DFT results

r²SCAN+SOC run on Pb(PF6)Br (space group P1) finished: valence spin splitting = 200 meV, conduction spin splitting = 860 meV
r²SCAN+SOC run on K3In2RhO6 (space group C2/m) finished: valence spin splitting = 0.00 meV, valence spin splitting coefficient α = 0.00 eV Å, conduction spin splitting = 0.00 meV, conduction spin splitting coefficient α = 0.00 eV Å
r²SCAN+SOC run on monoclinic germanium monoarsenide (space group C2/m) finished: valence spin splitting = 0.00 meV, valence spin splitting coefficient α = 0.00 eV Å, conduction spin splitting = 0.00 meV, conduction spin splitting coefficient α = 0.00 eV Å
r²SCAN+SOC run on Rb2HfSi2O7 (space group P21/m) finished: valence spin splitting = 0.00 meV, valence spin splitting coefficient α = 0.00 eV Å, conduction spin splitting = 0.00 meV, conduction spin splitting coefficient α = 0.00 eV Å